Computed values

Calculations on MnFe7 (space group Cmmm) (+0.5% biaxial strain in the (010) plane) with PBEsol yield a density of states N(E) averaged over approximately E_F ± 0.2 eV of 1.020 states/eV per atom, a spin polarisation in the vicinity of the Fermi level of 45.29 %, a maximum local spin moment of 2.150 μB, a strain-induced change in total energy of 0.669 meV per atom and a mean in-plane stress σ_∥ (positive = tensile) of 2.010 GPa.

With LDA, we obtain for Pb2CGe (space group Pmn21) a density of states N(E) averaged over approximately E_F ± 0.2 eV of 0.140 states/eV per atom.

With PBEsol, we obtain for TaSiC2 (space group P-4m2) a density of states N(E) averaged over approximately E_F ± 0.2 eV of 0.507 states/eV per atom and an average electron speed at the Fermi level of 4.163 10⁵ m/s.

With LDA, we obtain for zinc-blende indium bismuthide (remark: doubtful) a density of states N(E) averaged over approximately E_F ± 0.2 eV of 0.081 states/eV per atom.

With PBEsol, we obtain for Na4MgAu intermetallic (space group I422) (biaxial ε_∥ = +3%, (110) plane) a density of states N(E) averaged over approximately E_F ± 0.2 eV of 0.404 states/eV per atom, a strain-induced change in total energy of 5.736 meV per atom and a mean in-plane stress σ_∥ (positive = tensile) of 1.225 GPa.

With r2SCAN, we obtain for lanthanum iron aluminum oxide (La2FeAlO6) (space group P4/mmm) (at 20 GPa) a density of states N(E) averaged over approximately E_F ± 0.2 eV of 0.220 states/eV per atom and a spin polarisation in the vicinity of the Fermi level of -55.48 %.

With PW91, we obtain for Ga2O2Se (space group I4/mmm) a density of states N(E) averaged over approximately E_F ± 0.2 eV of 0.203 states/eV per atom.

Calculations on a 2D slab of LaTe3 (lanthanum tritelluride) (both in-plane lattice constants changed by -0.5%) with PBE (remark: doubtful) yield a density of states N(E) averaged over approximately E_F ± 0.2 eV of 0.225 states/eV per atom.

With PBEsol+D3(BJ), we obtain for AuCuSn intermetallic (space group I4/mmm) a density of states N(E) averaged over approximately E_F ± 0.2 eV of 0.273 states/eV per atom.

With PBEsol, we obtain for lanthanum manganese hafnium oxide (La2MnHfO6) (space group P4/mmm) (at 3 GPa) a density of states N(E) averaged over approximately E_F ± 0.2 eV of 0.374 states/eV per atom, a spin polarisation in the vicinity of the Fermi level of -50.60 % and a maximum local spin moment of 2.246 μB.

Calculations on niobium vanadium gallium germanide (Nb3V3GaGe) (space group R3) with LDA yield a density of states N(E) averaged over approximately E_F ± 0.2 eV of 1.569 states/eV per atom.

Calculations on manganese iron gallium germanide (Mn3Fe3GaGe) (space group P4mm) with PBEsol yield a density of states N(E) averaged over approximately E_F ± 0.2 eV of 0.716 states/eV per atom, a spin polarisation in the vicinity of the Fermi level of 23.71 % and a maximum local spin moment of 2.157 μB.